Computed values

When Co(CH2CCH2)(CO) adsorbed on the Co(0001) surface is calculated with rev-vdW-DF2, the shortest Co-Co bond length at the adsorbate/surface interface is 2.31 Å, the nearest surface Co distance from adsorbate C is 1.87 Å, the maximum Co-C bond length within the adsorbate is 2.33 Å, the max. C-C bond length (adsorbate) is 1.48 Å, the internal Co-O bond length of the adsorbate is 1.97 Å and the internal C-O bond length of the adsorbate is 1.26 Å.
We ran rev-vdW-DF2 on Co(CH3N(CH2)CH2CH2N(CH3)CH3) adsorbed on Al/Co-terminated CoAl(110) and found that its shortest Co-Co bond length at the adsorbate/surface interface is 2.28 Å, its nearest surface Al distance from adsorbate Co is 2.40 Å, its nearest surface Co distance from adsorbate C is 2.09 Å, its nearest surface Al distance from adsorbate C is 2.44 Å, its nearest surface Co distance from adsorbate H is 1.77 Å and its internal C-H bond length of the adsorbate is 1.17 Å.